DFT results

Task: estimate the r²SCAN+rVV10 result for Ba3OTe (Pm-3m, cubic).
Answer: formation energy -1.8 eV atom⁻¹

Task: estimate the DFT (r2SCAN) result for M'-type dysprosium orthotantalate(010) surface.
Answer: γ_surf 0.8 J/m2